Computed values

amorphous InGaZnO4 generated with a cooling rate of 3 K/ps, O atom (bonded to 2 In, 1 Ga and 1 Zn; 2.32 Å from the defect) at an O vacancy (charge +2; the missing O was bonded to 1 In, 1 Ga and 2 Zn; nearest metals Ga at 1.9 Å, In at 2.1 Å, Zn at 2.5 Å, Zn at 2.5 Å and In at 3.7 Å) / r²SCAN (remark: such values missed their lab check; a learned potential made the glass; the sign means little, as η is near 1) / quadrupole coupling C_Q of ¹⁷O: 3.07 MHz / field-gradient asymmetry η: 0.91